Calculated properties

[r2SCAN] Sc2IrCu (Fm-3m), +2.4% biaxial strain in the (110) plane, other dimensions held: average nearest-neighbor distance ⟨d_NN⟩ = 2.811 Å, smallest first-neighbour distance of scandium = 2.810 Å, largest Sc–ligand distance in the first coordination shell = 2.860 Å